Calculations on the third transition state in the aqueous oxidation of the Si-Ge bond of Si(GeH3)2(OH)-GeH3 (a cluster model of SiGe) by H2O2 (3 further explicit waters, etchant at 1 mol/L, multistep oxidation; at this point: Ge-O forms, Si-Ge breaks, O-O breaks and 3 H transfers) with ωB97M-V/SMD//B3LYP-D4 yield a Wiberg bond index of the Si–Ge bond to the leaving group of 0.65, a net atomic charge of the silicon centre from intrinsic atomic orbitals of 0.81 e and a partial charge on the leaving germanium from intrinsic atomic orbital analysis of 0.12 e.